At the r²SCAN level, the Ba2MgB2S6 (100) surface [C2/m, No. 12] (S termination above Ba) shows an outward displacement of the outermost S atoms relative to the slab centre of 0.10 angstrom.

At the r²SCAN level, the (100) surface of Nb6InSb [Pm-3] (ending in half a plane of Nb2Sb over Nb) shows an outward displacement of the outermost Nb atoms relative to the slab centre of -0.34 angstrom and an outward displacement of the outermost Sb atoms relative to the slab centre of -0.03 angstrom.